formula	symmetry	method	remark	formation energy per atom [eV atom⁻¹]
Al$_4$P$_2$AsSb	Amm2	N12	-	-0.29
NaCP	Cc	PET-OMat-S (machine-learned potential)	-	0.59
BaPdSbO₆	P312	r²SCAN	-	-1.47
HfMoGe$_2$	R-3m	TPSS	-	-0.09
Mn2FeCoNi8	Fmmm	MACE-MPA-0 (machine-learned potential)	not the ground state	-0.03
ScAlB$_2$N$_4$	Pm	r²SCAN	-	-1.13
Mg2Cd2S3Se	R3m	HSE	-	-1.15
TiPdNiGa	F-43m	GGA-PBEsol	-	-0.59